First-principles data

tungsten monocarbide (WC) in P63mc by SCAN => DOS within ~0.2 eV of EF 0.224 states/eV per atom
CuSnO2, two-dimensional (2D) nanosheet by DFT-PBE => DOS within ~0.2 eV of EF 0.251 states/eV per atom, mean 2D Young's modulus 52.16 N/m
Sr2PbMoO6 in Fm-3m by DFT-PBEsol => E_f -2.13 eV atom⁻¹
ZnHfP2 in R3m, at 4 GPa by DFT-PBE => lowest optical phonon frequency at Γ (imaginary shown as negative) 38.89 cm^-1
MnPtP in P-62m by DFT-PBE => DOS within ~0.2 eV of EF 0.660 states/eV per atom, spin polarisation near the Fermi level -9.84 %, largest single-site spin moment (m_max) 3.249 μB
ScInMg2Al2O8 in Pm, at 3 GPa by rev-vdW-DF2 => calculated minimum direct energy gap 3.273 eV
Ba-122 (barium iron arsenide) by WC (remark: doubtful) => DOS within ~0.2 eV of EF 0.665 states/eV per atom
Ba2Zr2Pd3O8 in I4/mmm by DFT-PBE (remark: doubtful) => DOS within ~0.4 eV of EF 0.526 states/eV per atom